Computed values

Pb2FeTaO6 (space group Amm2), neutral Pb vacancy, 30-atom cell, from the pure elements by vdW-DF (remark: not the ground state; doubtful: it includes the strain energy of another functional's geometry) -> energy of formation 1.91 eV
Ti3TaSn2 (space group P-3m1), neutral Sn_Ta defect, 54-atom supercell, elemental reference states by SevenNet-0 (machine-learned potential) -> energy of formation -0.20 eV
CsCaN3O6 (space group R3), neutral V_Ca defect, 44-atom supercell, elemental reference states by MACE-MPA-0 (machine-learned potential) -> energy of formation 6.88 eV
La6CoZn2 (space group P-62m), neutral Co_i defect, 27-atom supercell, elemental reference states by PBEsol -> energy of formation 0.16 eV
Ca3Cu2Zn2P4 (space group P-3m1), neutral V_Ca defect (next to 6 Cu and 6 P), 33-atom supercell, elemental reference states by PBEsol -> energy of formation 3.74 eV
ordered CaIn0.5Ga1.5Al2 (space group P-4m2), neutral Al_Ga defect (4-fold site), 40-atom supercell, elemental reference states by r2SCAN+D3(BJ) -> energy of formation 0.22 eV
InGa3TeSe3 (space group P1), neutral Ga vacancy (site 1 of 6), 32-atom cell, from the pure elements by r2SCAN+D3(BJ) (remark: doubtful) -> energy of formation 2.10 eV
ordered BaPt3Sn0.5Ge0.5 (space group C2/m), neutral Ge_Pt defect (site 2 of 2), 30-atom supercell, elemental reference states by HSE06 (remark: doubtful: it includes the strain energy of another functional's geometry) -> energy of formation 1.03 eV